Computed values

compound & case & functional & remark & IAO-derived net atomic charge q(As) in the ground state [e] \\
\hline
pseudomorphic Al0.25Ga0.75As on GaAs(001) & As atom (bonded to 1 Al at 2.42 Å and 3 Ga at 2.45 to 2.49 Å; 4.1 Å from the defect's centre; 4.9 Å into the Al0.25Ga0.75As from the interface) at Ga on As's site (charge -2; 5.0 Å into the Al0.25Ga0.75As from the interface) in a stack & hybrid DFT (HSE06) & one small model of the interface; the alloy is an ordered stand-in & -0.15 \\
Si(001)–SiO$_{2}$ interface & added As atom (bonded to 3 Si at 2.39 to 2.42 Å; 0.5 Å into the Si from the interface) at a Si dangling bond (backed by three Si, a model of the Pb1 centre) with As in place of the Si (charge 0; 0.5 Å into the Si from the interface) in a stack & hybrid DFT (HSE06) & one small model of the interface & -0.25 \\